Calculated properties

formula & space group & system & theory & remark & result \\
\hline
pentamolybdenum trisilicide & I4/mcm, #140 & W$_{5}$Si$_{3}$ prototype, [001] tensile loading, all other stresses zero & PBEsol & the same calculation in r2SCAN missed its lab check; in r2SCAN an instability sets in before the peak & ideal strength in tension (first peak of the true stress vs. strain curve) 31.5 GPa \\
amorphous In-Ga-Zn oxide (In:Ga:Zn = 1:1:2) & - & In atom (bonded to 5 O; to 6 O without the defect; 2.06 Å from the defect) at an O vacancy (charge 0; the missing O was bonded to 1 In and 2 Zn; nearest metals Zn at 1.6 Å, Zn at 1.6 Å, In at 2.1 Å, Zn at 2.8 Å and In at 3.0 Å) & LAK on r2SCAN geometries & such values missed their lab check, which had only other elements; a learned potential made the glass & quadrupole coupling constant C_Q of ¹¹⁵In -120 MHz \\